First-principles data

compound & symmetry & functional & result \\
\hline
cubic ScMgCu2 & Fm-3m, no. 225 & r²SCAN & interband ε2 (3 eV) 9.3; interband ε2 (5 eV) 8.2 \\
monoclinic CuZn2In & P21/m, no. 11 & r²SCAN & interband ε2 (3 eV) 7.8; interband ε2 (5 eV) 3.1 \\
monoclinic MgIrP & P21/c, no. 14 & r²SCAN & interband ε2 (0.5 eV) 36; interband ε2 (0.75 eV) 25; interband ε2 (1 eV) 23; interband ε2 (1.25 eV) 17; interband ε2 (1.5 eV) 14; interband ε2 (2 eV) 17 \\
Cu5Si & Amm2 & r²SCAN & interband ε2 (3 eV) 8.8; interband ε2 (5 eV) 6.5 \\